DFT results

Be₂PdZnAl₂ (Pm) by PBE => mean distance from the Pd site to its 11 nearest neighbours 2.564 Å